DFT results

formula & case & theory & remark & result \\
\hline
H-covered Si(001)-2×1, with its top layer of Ge & reaction H* + H* → H2(g) (recombinative desorption) at neighbouring atoms of two dimers in one row (Ge-H and Ge-H), 2.36 nm² supercell & r2SCAN+rVV10 & - & change in activation barrier due to zero-point energy -0.07 eV; change in the reaction energy on including ZPE, with the products fully separated -0.14 eV \\
Si(100)-(2×1), with one OH and one H on each dimer, and every OH on the same side of the row & reaction O-H* + O-MoO2Cl* → (O)2MoO2* + HCl (later ligand exchange; following O-H* + MoO2Cl2 → O-MoO2Cl* + HCl; the grafted Mo is bonded to one O of the surface), 1.18 nm² cell & r2SCAN+rVV10 & - & change in activation barrier due to zero-point energy -0.13 eV; change in the reaction energy on including ZPE, with the products fully separated -0.12 eV \\
(000$\bar{1}$)-oriented 4H-SiC with an otherwise H-saturated surface & reaction H(g) + SiH2Cl* → SiH2* + HCl(g) (abstraction by a radical) at a surface C atom, H adsorbed on a neighboring C atom, simulation cell of 0.98 nm² & r2SCAN+rVV10 & - & vibrational zero-point contribution to the energy barrier from the adsorbed state 0.01 eV; change in zero-point energy from the separated reactants to the transition state 0.03 eV; vibrational zero-point contribution to the adsorption energy ΔE$_{ads}$ in the pre-reaction complex 0.02 eV; ZPE(separated products) − ZPE(separated reactants) 0.08 eV \\
Ru(0001) with 8.9 F/nm² on the terrace & etch step *RuOF2 + *F → RuOF3(g) (the Ru is an adatom, and takes F from the terrace), 1.01 nm² supercell & r2SCAN+rVV10 & - & change in zero-point energy from initial state to transition state -0.03 eV \\
bare anatase TiO$_2$(101) & etch step Cl2(g) → Cl (on 1 O) + Cl (on 1 Ti) (Cl2 breaking its Cl-Cl bond), 1.16 nm² supercell & r2SCAN+rVV10 & - & difference in zero-point energy between the transition state and the adsorbed state (TS minus adsorbed) -0.02 eV; ZPVE correction to the saddle-point energy relative to isolated reactants -0.01 eV; ZPE contribution to the adsorption energy of the unreacted adsorbed state 0.02 eV; ΔZPE of reaction (separated reactants → product) 0.01 eV \\
amorphous SiO$_2$ surface with 1.4 free OH/nm² & etch step (*O)3Si(OH) + HCl(g) → (*O)3SiCl + H2O(g) (HCl replacing OH), Si site, reactant r(Si-O) = 1.62, 1.63, 1.65, 1.66 Å, rupture of the 1.62 Å bond, A$_{cell}$ = 1.45 nm² & r2SCAN+rVV10 & one patch of a glass that a learned potential made; one site of one small amorphous model; the surface is metastable, as it has a lower form & zero-point energy term ΔZPE in the reaction barrier from the adsorbed state 0.04 eV; ΔE$_{ZPE}$ of the transition state vs. separated reactants 0.08 eV; ZPE(adsorbed reactant state) − ZPE(separated reactants) 0.05 eV; ZPE(separated products) − ZPE(separated reactants) 0.05 eV \\
clean Ge(001)-(2×1) under −3.0% biaxial strain & reaction SiH2Cl2(g) → SiHCl2* + H* (dissociative adsorption) at the two atoms of one dimer (bare Ge and bare Ge), 2.41 nm² supercell & r2SCAN+rVV10 & - & ZPE shift of the forward reaction barrier, from the adsorbed state -0.04 eV; ΔE$_{ZPE}$ of the TS with respect to the separated reactants -0.03 eV; change in the pre-reaction adsorption energy on including ZPE 0.01 eV; ΔZPE of reaction (separated reactants → product) 0.00 eV \\
hydroxylated monoclinic HfO2(-111), with 2.3 terminal OH and 2.3 bridging OH per nm² & reaction O-H* + Hf(MeCp)2Me(OMe) → O-Hf(MeCp)Me(OMe)* + MeCpH (first ligand exchange), 1.31 nm² cell & r2SCAN+rVV10 & crowded by its periodic images & ZPE shift of the forward reaction barrier, from the adsorbed state -0.09 eV; ΔE$_{ZPE}$ of the TS with respect to the separated reactants -0.14 eV \\
adsorbate-free GaP(110) & reaction Mg (adatom) + Ga (top layer) → Mg (top layer) + Ga (adatom) (an adatom's exchange into the top layer), 1.25 nm² supercell & r2SCAN+rVV10 & - & change in activation barrier due to zero-point energy -0.02 eV; ZPE contribution to the reaction energy ΔE -0.01 eV \\
Rh(111) with 4.0 Cl per nm² on its terrace & etch step *RhCl + *Cl → RhCl2(g) (the Rh is an adatom, and takes Cl from the terrace), 0.99 nm² cell & r2SCAN+rVV10 & r2SCAN+rVV10's magnetism here may be an artefact & change in zero-point energy from initial state to transition state -0.01 eV \\
clean Si(001)-2×1 with a single As atom at the nearest non-bonded equivalent surface site & reaction SiH4(g) → SiH3* + H* (dissociative adsorption) at the two atoms of one dimer (bare Si and bare Si), 2.36 nm² supercell & r2SCAN+rVV10 & - & ZPE shift of the forward reaction barrier, from the adsorbed state -0.01 eV; ΔE$_{ZPE}$ of the TS with respect to the separated reactants 0.02 eV; change in the pre-reaction adsorption energy on including ZPE 0.04 eV; ΔZPE of reaction (separated reactants → product) 0.06 eV \\
Al$_{0.5}$Ga$_{0.5}$N (10$\bar{1}$0) surface, otherwise clean & reaction H* + H* → H2(g) (recombinative desorption) at two bonded surface atoms (Ga-H and N-H), 1.27 nm² supercell & r2SCAN+rVV10 & one random arrangement of the alloy & change in activation barrier due to zero-point energy -0.15 eV; change in the reaction energy on including ZPE, with the products fully separated -0.23 eV \\